Simulation summary

Compound	Symmetry	Case	Method	Remark	Result	lab value
tantalum pentoxide (110)	Cmmm, orthorhombic	11.0 Å thin film	DFT (r2SCAN)	doubtful: it includes the strain energy of another functional's geometry	surface energy σ 0.7 J m-2	-
AuCuAl4	Cmme	(110) surface, 11.0 Å film	DFT (LDA)	doubtful	D(E_F) 0.296 states/eV per atom	-
Al2GaAs3	-	(100) film, ~8 Å slab cut parallel to the {110} planes of the cubic parent structure	DFT-PBE	-	unit-cell parameter a 4.066 Å; b 17.21 Å; average nearest-neighbor distance 2.463 Å; vertical height h between the lowest and highest atoms 6.592 Å	-
Ru2YSi2	I4/mmm, tetragonal	neutral Y-on-Ru antisite defect (Y_Ru), periodic cell with 25 atoms	SCAN	-	electronic density of states near the Fermi level (within about 0.4 eV) 0.501 states/eV per atom	-
TiW7	P2/m	neutral Ti-on-W antisite (site 2 of 4), 32-atom cell	DFT-PBE	-	average outward relaxation of the first-neighbor shell around the defect 0.014 Å; maximum change in position of a host atom 0.023 Å	-
Bi2Pt3S2	I213, cubic	-	DFT-PBE	-	electronic density of states near the Fermi level (within about 0.4 eV) 0.246 states/eV per atom	-
ordered NaCl0.75Br0.25	Immm, orthorhombic	Mg-for-Na substitution (Mg_Na) (site 1 of 3), biaxial ε_∥ = -0.75% on (100), 25% Mg	DFT (r2SCAN)	doubtful: the moment doesn't fit the electron count, so bands are partly filled on this k-mesh	theoretical largest spacing between adjacent energy levels near the Fermi level 3.571 eV; theoretical gap between the highest occupied and lowest unoccupied levels 0.000 eV	-
wurtzite gallium arsenide (10-10)	-	13.8 Å thin film	rSCAN	-	electron affinity χ 4.0 eV	GaAs (F-43m): electron affinity 4.07 eV (p-type)
Al2GaLuO6	R3, rhombohedral	-	DFT (LDA)	-	mean clamped-ion dielectric constant 3.879; polarization-averaged long-wavelength refractive index 1.970; birefringence (n_e − n_o) -0.053	-
Sn3Ag2CdSc3	Amm2, orthorhombic	-	DFT (r2SCAN)	doubtful: it includes the strain energy of another functional's geometry	enthalpy of formation -0.5 eV per atom	-
MnP-type palladium monogermanide (010)	-	5.4 Å thin film	DFT-PBE	-	electronic density of states near the Fermi level (within about 0.4 eV) 0.452 states/eV per atom	-
TaZrSe2Te2	P2/m, monoclinic	neutral Zr-on-Se antisite defect (Zr_Se), 24-atom simulation cell, with respect to the elemental phases	PET-MAD-S 1.6 (machine-learned potential)	-	defect formation energy 2.5 eV	-
ordered Sc0.8In0.2N	C2/m, monoclinic	neutral Li in an interstitial position (Li_i), 30-atom simulation cell, with respect to the elemental phases	DFT-PBE	-	defect formation energy 2.4 eV	-
ordered Sn0.25Si0.25Ge0.5	Pm, monoclinic	-	DFT (LDA)	-	volume per atom 24 Å³/atom	-
Pd2CoFe (110)	Pmmm, orthorhombic	4.4 Å thin film	PW91	-	magnetic moment 1.5 μB per atom	-
Hf2Sn2S5Se2Te	P1	-	DFT-PBE	-	volume per atom 26 Å³/atom	-